Cu2HgSnSeS3 (Cm) | r2SCAN (remark: doubtful: the gap is so narrow that the bands may be crossed or inverted) | calculated E_gap 0.0 eV
Ca4MgGa3 (P4/mmm), neutral Ga vacancy (site 3 of 3), 32-atom cell, from the pure elements | PBEsol | formation energy E_f 1.1 eV
AuGa5Te8 (P-42m) | PET-OMat-S (machine-learned potential) | E_f -0.3 eV/atom
SrNi4Ga2 (I4/mcm), (101) face, 5.2 Å film | r2SCAN+rVV10 | workfunction 3.2 eV
SrMgPt2Sn (I-4m2), (100) face, 8.7 Å film | r2SCAN | density of electronic states g(E) within roughly 0.2 eV on either side of the Fermi level 0.474 states/eV per atom
InGa3AsBiSb2 (Fmm2) | PET-OMAD-S (machine-learned potential) | bulk modulus B0 47 GPa
YScAu2Ge2 (P3m1), Ni_Au (7-fold site), 1 in 8 | MACE-MPA-0 (machine-learned potential) | substitutional energy -0.1 eV
GdNbO4 (I41/a), (001) surface, 11.0 Å film | SevenNet-l3i5 (machine-learned potential) | surface formation energy 0.7 J/m2